At the HSE level, TiInCs2Br6 (space group C2/m) shows a computed smallest direct gap of 2.15 eV.
At the r²SCAN level, Zn2Pt8Nb (space group C2/m) shows a Vzz(Nb) of -1.70 ×10²¹ V/m², an asymmetry parameter η of the Nb EFG tensor of 0.54, a magnitude of e²qQ/h at the Nb site of 13.2 MHz, a highest zero-field quadrupole resonance frequency of the Nb nuclei of 2.14 MHz, a Vzz(Zn) of -2.19 ×10²¹ V/m² and an asymmetry parameter η of the Zn EFG tensor of 0.36.
At the r²SCAN level, Al4Ru5Cr (space group P4/mmm) shows a Cr 3d partial density of states at the Fermi level per eV per Cr atom of 0.69, a Ru 4d partial density of states at the Fermi level per eV per Ru atom of 0.93 and an Al 3p partial density of states at the Fermi level per eV per Al atom of 0.15.
At the r²SCAN level, Ga4Ni4Y3 (space group Immm) shows an Y 4d orbital occupancy per atom of 2.0, a DOS-weighted average of E − EF over occupied Y 4d states of -2.43 eV, a Ni 3d orbital occupancy per atom of 8.9, a DOS-weighted average of E − EF over occupied Ni 3d states of -1.89 eV, a Ga 4s orbital occupancy per atom of 1.2 and a DOS-weighted average of E − EF over occupied Ga 4s states of -6.85 eV.